Computed values

At the r2SCAN level, an O vacancy near the interface of SiO2 on Si(001) (5.9 Å into the amorphous SiO2 from interface 1, total charge +1, reaction: Si-H-Si → Si-Si + H on a nearby anion) (remark: one path at one site in one model; only H's modes are counted; not checked against measurements) shows a zero-point correction to the forward barrier (with hydrogen) of -0.085 eV, a zero-point correction to the forward barrier (with deuterium) of -0.060 eV, a zero-point correction to the reverse barrier (with hydrogen) of -0.155 eV, a zero-point correction to the reverse barrier (with deuterium) of -0.110 eV, a zero-point correction to the reaction energy (with hydrogen) of 0.071 eV and a zero-point correction to the reaction energy (with deuterium) of 0.050 eV.

At the r2SCAN level, a near-interface C dangling bond with three Si neighbours in SiO2 on the polar 4H-SiC surfaces (0.8 Å into the 4H-SiC from interface 2, the C face, (000-1), of 4H-SiC against SiO2, total charge -1, reaction: C-H → bare C + H in a nearby bond) (remark: one path at one site in one model; the bonds that change differ from those named; the products have a lower arrangement; only H's modes are counted; the same calculation in HSE06 missed its lab check) shows a zero-point correction to the forward barrier (with hydrogen) of -0.159 eV, a zero-point correction to the forward barrier (with deuterium) of -0.113 eV, a zero-point correction to the reverse barrier (with hydrogen) of -0.154 eV, a zero-point correction to the reverse barrier (with deuterium) of -0.109 eV, a zero-point correction to the reaction energy (with hydrogen) of -0.005 eV and a zero-point correction to the reaction energy (with deuterium) of -0.004 eV.